Simulation summary

ZrGaSi2 (Pmma) by DFT (r2SCAN) => formation energy -0.5 eV per atom
TiIn2Sn (Pbam, #55) by DFT (r2SCAN) => formation energy -0.2 eV per atom
Mg5P2Te2 (P21/m, #11) by r2SCAN+rVV10 => formation energy -0.8 eV per atom
Sn2GeO4 (P21/c, #14) by r2SCAN+rVV10 => formation energy -1.6 eV per atom
CaMg4Te5 (I4/mmm, #139) by r2SCAN+rVV10 => formation energy -1.2 eV per atom
Na3Cu4O8 (C2/m) by DFT (r2SCAN) => formation energy -1.0 eV per atom
Cr6Ga3CN2 (Cmcm) by DFT (r2SCAN) => formation energy -0.3 eV per atom
LaSc(BH4)6 (Fm-3) by DFT (r2SCAN) => formation energy -0.3 eV per atom
RuAl2Sn4 (C2, #5) by DFT (r2SCAN) => formation energy -0.3 eV per atom
BiMoSbSe5 (P-1, #2) by r2SCAN+rVV10 => formation energy -0.5 eV per atom
ordered BaGe0.5Si0.5P2 (P41212, #92) by DFT (r2SCAN) => formation energy -0.8 eV per atom
LuCr2Ga4 (I4/mmm, #139) by DFT (r2SCAN) => formation energy -0.3 eV per atom